1. In2CuSe3Cl [No. 8], (010) surface, 8.2 Å slab: r2SCAN+D3(BJ)-ATM (remark: doubtful: it includes the strain energy of another functional's geometry) surface energy 0.54 J/m²
2. Ga2AgSc8 [No. 12], (110) surface, 4.4 Å slab: DFT-HSE06 (remark: doubtful: it includes the strain energy of another functional's geometry) surface energy 1.14 J/m²
3. TaNbWMo [P4mm], (110) surface, 4.5 Å film: DFT-r2SCAN surface energy 2.95 J/m²
4. AuV2S4 [No. 44], (110) surface, 9.2 Å slab: HSE12s (remark: doubtful: it includes the strain energy of another functional's geometry) surface energy 0.80 J/m²
5. Pb3CdS4 [Imm2], (100) surface, 4.1 Å film: DFT-PBEsol surface energy 0.25 J/m²
6. anatase TiO2 [I41/amd], (110) surface, 4.0 Å film: WC (remark: doubtful: it includes the strain energy of another functional's geometry) surface energy 1.57 J/m² [lab value: TiO2 (anatase, I41/amd): mean surface energy = 0.7 J/m²]
7. Al3PdSr [No. 107], (100) surface, 13.0 Å slab: HSEsol (remark: doubtful: it includes the strain energy of another functional's geometry) surface energy 1.17 J/m²
8. Al3Ag [No. 129], (100) surface, 12.9 Å slab: DFT-PBEsol surface energy 1.08 J/m²
9. SnZnCs2Te4 [No. 121], (100) surface, 13.5 Å slab: r2SCAN+SOC (remark: doubtful: it includes the strain energy of another functional's geometry) surface energy 0.19 J/m²
10. Zn7Cu2La3 [No. 12], (100) surface, 13.2 Å slab: r2SCAN+SOC (remark: doubtful: it includes the strain energy of another functional's geometry) surface energy 0.96 J/m²
11. CaZr5N6 [C2/m], (010) surface, 4.9 Å film: DFT (LDA) (remark: doubtful: it includes the strain energy of another functional's geometry) surface energy 3.74 J/m²
12. SnCrO4 [No. 119], (100) surface, 7.6 Å slab: r2SCAN+rVV10 (remark: doubtful: it includes the strain energy of another functional's geometry) surface energy 1.06 J/m²